tetragonal SnTi₃ (100) surface (space group I4/mmm), 6.0 Å slab by r2SCAN => work function Φ 4.1 eV
monoclinic Sc₆SiS₅ (010) surface (space group C2/m), 16.5 Å slab by PBEsol => work function Φ 3.0 eV
YNb2Ru3 (space group P4/mmm), (110) surface, 6.7 Å film by HSE06 => work function Φ 4.1 eV
rhombohedral Sn₂VS₆ (space group R-3), sheet, 1L by optB86b-vdW (remark: doubtful) => work function Φ 6.3 eV